* Sc₂Co₂Ge₂C in C2/m: r²SCAN occupation n_3d per Sc atom 1.9, barycentre of the filled part of the Sc 3d band referenced to the Fermi energy -2.51 eV, occupation n_3d per Co atom 7.8, barycentre of the filled part of the Co 3d band referenced to the Fermi energy -2.50 eV, occupation n_4s per Ge atom 1.4, barycentre of the filled part of the Ge 4s band referenced to the Fermi energy -9.47 eV